Computed values

MnScO3 [P63cm, no. 185] by HSE06 -> computed smallest valence-to-conduction band separation at the same k-point 2.72 eV
NiPt6Si2 [C2/m, no. 12] by r2SCAN -> computed bandgap 0.00 eV
MnS2 [C2/m, no. 12] by HSE06 -> computed smallest valence-to-conduction band separation at the same k-point 1.13 eV
Ca6MgZn2 [Immm, no. 71] by r2SCAN -> unscreened plasma frequency 2.82 eV, r.m.s. Fermi speed 3.23 ×10⁵ m/s, ρ0λ product 21.7 ×10⁻¹⁶ Ω m², lowest Drude plasma frequency 2.64 eV, maximum plasma frequency 3.02 eV, ρλ product along the best axis 18.8 ×10⁻¹⁶ Ω m²
C10H12Br2CuN4O2 [P-1] by r2SCAN+rVV10 shifted to the HSE06 gap -> static index of refraction (electronic only) 1.83, ε_inf 3.33, 589 nm refractive index 1.89, double refraction at long wavelengths 0.258, birefringence value (Δn) at λ = 589 nm 0.278, absorption threshold for vertical transitions at α = 1 μm⁻¹ 2.77 eV
RbCoTiS3 [P21/m, no. 11] by r2SCAN -> cell volume per atom 21.7 Å³/atom
Cr3PdB3 [Cmcm, no. 63] by r2SCAN -> net magnetization 0.00 μ_B/atom
La6RhGe2S14 [P1, no. 1] by r2SCAN -> E_above_hull 1 meV per atom, atomisation energy per atom 5.23 eV/atom, crystal density 4.69 g/cm3
Zn4TeSe3 [R3m] by r2SCAN+rVV10 -> shear modulus 28.4 GPa, E 74.0 GPa, Poisson's ratio ν 0.30, crystal density 5.46 g/cm3, bulk modulus −V(∂P/∂V) 62.9 GPa, AU 0.81
TiNbAlN [P-6m2, no. 187] by r2SCAN -> single-crystal elastic constant C11 316 GPa, single-crystal elastic constant C12 121 GPa, single-crystal elastic constant C13 111 GPa, single-crystal elastic constant C33 336 GPa, single-crystal elastic constant C44 139 GPa
Ba7Sc7F34 [C2/m, no. 12] by r2SCAN -> net magnetization 0.02 μ_B/atom
Mn6FeIr [P4/mmm] by r2SCAN -> per-atom electron population of the occupied Mn(3d) states 5.6, occupied Mn 3d band centre relative to EF -3.25 eV, per-atom electron population of the occupied Fe(3d) states 6.8, occupied Fe 3d band centre relative to EF -2.44 eV, per-atom electron population of the occupied Ir(5d) states 8.2, occupied Ir 5d band centre relative to EF -3.39 eV
TlSb2Cl7 [P-1] by r2SCAN+rVV10 -> nearest-neighbour bond length d(Sb–Cl) 2.43 Å, nearest-neighbour bond length d(Tl–Cl) 3.20 Å
BiRhTiO6 [P312, no. 149] by r2SCAN -> color coordinate L* 51, CIELAB red-green coordinate a* -5, b* coordinate in CIELAB colour space -9, C* value in CIELAB color space 10
Sr5Ca3Mn5Ti3O24 [P1, no. 1] by r2SCAN+U -> effective density of states at the valence band edge at 300 K 2.2e+20 cm⁻³, energy separation to the next valence band of the same spin 0.00 eV, magnitude of the VBM offset between spin channels 0.02 eV
K3Sc2PaS6 [C2/m, no. 12] by r2SCAN -> N(EF) with SOC 0.48 per eV per atom
PtAt2Br2 [Cmmm, no. 65] by r2SCAN+rVV10 -> me*[100] 0.19 m_e, electron mass parallel to the b-axis 0.43 m_e, effective mass of electrons along the crystallographic c axis 0.43 m_e
Ti4Nb2In2C [I4/mmm] by r2SCAN -> per-atom electron population of the occupied In(5p) states 2.6, occupied In 5p band centre relative to EF -2.37 eV, per-atom electron population of the occupied C(2p) states 3.3, occupied C 2p band centre relative to EF -3.75 eV
Zr6OS [R-3, no. 148] by r2SCAN -> zz component of the Zr electric-field-gradient tensor in its principal axis system -5.35 ×10²¹ V/m², EFG asymmetry parameter η at the Zr site 0.52, Zr quadrupolar coupling constant CQ (absolute value) 22.7 MHz, highest nuclear quadrupole resonance frequency of zirconium 6.51 MHz, zz component of the O electric-field-gradient tensor in its principal axis system -0.25 ×10²¹ V/m², EFG asymmetry parameter η at the O site 0.00
BeVF5 [C2/c, no. 15] by r2SCAN+U -> nearest-neighbour bond length d(Be–F) 1.55 Å, nearest-neighbour bond length d(V–F) 1.93 Å
IrPdAl2 [P4/mmm, no. 123] by r2SCAN -> Al quadrupolar coupling constant CQ (absolute value) 4.76 MHz, highest nuclear quadrupole resonance frequency of aluminum 1.26 MHz
Fe3Co5 [Cmmm, no. 65] by r2SCAN -> formation energy per atom -0.15 eV/atom
Eu3Al2P4 [C2/c, no. 15] by r2SCAN -> zz component of the Al electric-field-gradient tensor in its principal axis system 0.43 ×10²¹ V/m², EFG asymmetry parameter η at the Al site 0.40, Al quadrupolar coupling constant CQ (absolute value) 1.51 MHz, highest nuclear quadrupole resonance frequency of aluminum 0.440 MHz
Sc8C3NS3 [R-3m, no. 166] by r2SCAN -> mean Sc Bader volume 10.9 Å^3, mean C Bader volume 18.3 Å^3, mean N Bader volume 15.7 Å^3, mean S Bader volume 23.9 Å^3
FeCo7 [Fmmm, no. 69] by r2SCAN -> nearest-neighbour Co–Co distance 2.46 Å, nearest-neighbour bond length d(Fe–Co) 2.49 Å
NbFe9Al2 [P4/mmm, no. 123] by r2SCAN -> net magnetization 1.63 μ_B/atom
Co3(P2O7)2 [P-1] by r2SCAN+U -> electron DOS effective mass 18 m_e, effective density of states in the conduction band at 300 K 1.8e+21 cm⁻³, gap to the next-higher conduction band in the same spin channel 0.07 eV, mdh* 22 m_e, effective density of states at the valence band edge at 300 K 2.5e+21 cm⁻³, energy separation to the next valence band of the same spin 0.26 eV
YAgAs2 [I4/mmm, no. 139] by r2SCAN -> DOS at EF 0.20 per eV per atom
Y6ScZn2 [C2/m, no. 12] by r2SCAN -> DOS at EF 0.84 per eV per atom
Li2BeSiTe4 [I-4, no. 82] by r2SCAN+rVV10 shifted to the HSE06 gap -> static index of refraction (electronic only) 2.55, ε_inf 6.52, 589 nm refractive index 2.78, double refraction at long wavelengths 0.017, birefringence value (Δn) at λ = 589 nm 0.038, absorption threshold for vertical transitions at α = 1 μm⁻¹ 2.86 eV
Heusler Pd2MnGe by r2SCAN -> volume-normalized absorption cross section of a small nanosphere in water (400–700 nm) 22 μm²/μm³, volume-normalized absorption cross section of a small nanosphere in water (700–1350 nm) 8.0 μm²/μm³
Fr2KNbTe4 [I-42m, no. 121] by r2SCAN+rVV10 -> effective mass of electrons 0.91 m_e